Computed values

| compound | space group | case | method | remark | specific surface energy [J m⁻²] |
|---|---|---|---|---|---|
| Al₇Mg₂Ca₃ | C2/m | (100) facet, 13.8 Å thick film | HSE03 | doubtful: it includes the strain energy of another functional's geometry | 0.84 |
| SrO₂ | Cmcm | (100) facet, 7.7 Å thick film | LDA | doubtful: it includes the strain energy of another functional's geometry | 0.55 |
| La3GeS2 | P-3m1 | (11-20) surface, 10.6 Å film | HSE06 | doubtful: it includes the strain energy of another functional's geometry | 1.04 |
| TaNbW4 | P-3m1 | (11-20) surface, 9.0 Å film | r²SCAN | - | 3.16 |